PbTiBa₂O₆ [Amm2], +2.4% biaxial strain in the (100) plane by PBE → electron effective mass m* 0.81 mₑ
Ga₃InTe₄ [P3m1] by PET-OMat-S+D3(BJ) (machine-learned potential) → average volume per atom 31.0 A^3/atom
Zn₃Mg₄O₇ [R-3m], +0.75% uniaxial strain along [0001] by rigid-ion Morse (force field) → E(ε) − E(0) 0.457 meV per atom, tension-positive uniaxial stress 2.103 GPa
W₂SSe₃ [P-6m2], P-6m2 order with 20% unlike pairs by vdW-DF-C09 (remark: doubtful: it includes the strain energy of another functional's geometry) → formation enthalpy -0.67 eV per atom
ZrAl₂BaO₆ [P4/mmm] by r2SCAN → formation enthalpy -3.16 eV per atom
BiCuOTe [P4/nmm], +0.5% biaxial strain in the (001) plane by r2SCAN → lattice strain Δd/d0 of the (001) planes -0.537 %
CuIn2Al3O8 [Cm], +1.6% biaxial strain in the (001) plane by PBE → a-axis length 17.37 Å, unit-cell edge length b 3.321 Å, lattice parameter c 5.652 Å, volumetric mass density 5.142 g/cm³, average nearest-neighbor distance 1.913 Å, minimum first-shell distance around Al 1.798 Å
TaBi₂S₃ [P-3m1], at 1 GPa by LDA → average volume per atom 20.9 A^3/atom
NaHV₂O₆ [R3] by PET-MAD-S 1.6+D3(BJ) (machine-learned potential) → average volume per atom 10.5 A^3/atom
MnTiCa₂O₆ [P4/mmm] by LDA (remark: not the ground state) → a-axis length 3.755 Å, lattice parameter c 7.453 Å, volumetric mass density 4.407 g/cm³, average nearest-neighbor distance 2.003 Å, minimum first-shell distance around O 1.814 Å, d_max from O to its first coordination shell 1.912 Å
CrIn₂O₆ [P-31m], +3% uniaxial strain along [0001] by MACE-MPA-0+D3(BJ) (machine-learned potential) → lowest q = 0 optical phonon frequency ν_opt (minus sign if imaginary) 51.10 cm-1
CoB [Pnma], +1.6% biaxial strain in the (001) plane, other dimensions held by LDA → average nearest-neighbor distance 1.955 Å, minimum first-shell distance around B 1.850 Å, d_max from B to its first coordination shell 2.142 Å